Calculated properties

formula & symmetry & system & theory & DOS near E$_F$ (about ±0.2 eV) [states/eV per atom] \\
\hline
hexagonal AlPdY(10-10) & - & 12.4 Å thick & DFT (PBE) & 0.780 \\
orthorhombic NiGe & #62 & - & DFT (PBEsol) & 0.298 \\
ordered BaGe$_{0.5}$Si$_{0.5}$(010) & #38 & 10.0 Å thick & WC & 0.751 \\
PdSi(001) & #59 & 10.0 Å thick & vdW-DF & 0.202 \\